First-principles data

Na2O (space group Fm-3m)
functional: HSE06+D3
theoretical band gap E$_{g}$: 3.82 eV